Calculated properties

Compound; Space group; Theory; Remark; Density ρ [g cm⁻³]; experiment
In8Ga3; C2/m; r2SCAN; elastically unstable; 6.76; -
SrLa3NiCoO8; Pm; r2SCAN+U; -; 6.69; -
Sr4PdZn; C2/c; r2SCAN; -; 3.91; -
hemimorphite (Zn4Si2O7(OH)2·H2O); -; r2SCAN; -; 3.48; density = 3.45 g/cm³ (hemimorphite, specific gravity)